| compound | space group | system | theory | E_vac − E_VBM [eV] |
|---|---|---|---|---|
| GaBa3N3 | - | (0001) surface slab, roughly 8 angstroms thick, using the ordered phase's crystallographic axes, outermost gallium atoms replaced by aluminum | PW91 | 2.91 |
| dibismuth triselenide (Bi2Se3) | Pnma | (100)-oriented surface, 11.7 Å thick | MS2 | 5.39 |